Calculated properties

With LAK on r2SCAN geometries, we obtain for an O atom (bonded to 1 In and 2 Ga; 3.28 Å from the defect) at interstitial H (charge +1; as a hydroxyl; nearest metals Ga at 2.4 Å, Ga at 2.6 Å, In at 2.7 Å, In at 2.8 Å and Ga at 2.9 Å) in a-InGaZnO4 model prepared by cooling at 270 K/ps (remark: such values missed their lab check; a learned potential made the glass) a quadrupole coupling C_Q of ¹⁷O of 5.24 MHz.
With GGA-PBEsol, we obtain for vacancy-assisted diffusion of substitutional hafnium on gallium sites in wurtzite gallium nitride (path: the lowest for long-range travel within one plane, charge -2) (remark: a rival form or path lies close; not checked against measurements) a lowest principal value of the saddle's elastic dipole less the ground state's orientation average (positive if it expands the crystal) of -11.2 eV, a middle principal value of the saddle's elastic dipole less the ground state's orientation average (positive if it expands the crystal) of 3.0 eV and a highest principal value of the saddle's elastic dipole less the ground state's orientation average (positive if it expands the crystal) of 10.2 eV.
With r2SCAN+rVV10, we obtain for the reaction Si-H* + SiMe3(NEt2) → Si-SiMe3* + HNEt2 (ligand exchange on a hydrogen-ended surface) on H-terminated Si(100)-(2×1) with one H per dimer atom (1.18 nm² cell) a length of the new Si-Si bond in the product of 2.37 Å.
With r2SCAN+rVV10, we obtain for the Ruddlesden-Popper phase Ca3Ti2O7 ((001) film at 0% biaxial strain, space group Cmc21, the ideal Ruddlesden-Popper cell's axes a ≤ b) (remark: not checked against measurements) a mean polar displacement of Ti along a of 0.035 Å, a mean polar displacement of Ti along b of 0.035 Å and a mean polar displacement of Ti along c of 0.000 Å.